Calculated properties

compound; symmetry; theory; remark; largest atomic spin magnetic moment [Bohr magnetons]
K2FeO6I; Fm-3m; r2SCAN+rVV10; not the ground state; 4.041